First-principles data

1. Ni5B3 [I4/mcm], (101) surface, no spin: r2SCAN WF 5.06 eV
2. barium metastannate [P63/mmc, hexagonal]: HSE06 calculated Eg 3.52 eV; vs measured: BaSnO3 (perovskite, Pm-3m): band gap 3.1 eV
3. LuGaF6 [R-3, rhombohedral]: HSE06 calculated Eg 8.97 eV
4. SbSi3N3 [P63mc, hexagonal]: HSE06 ΔEf -0.52 eV/atom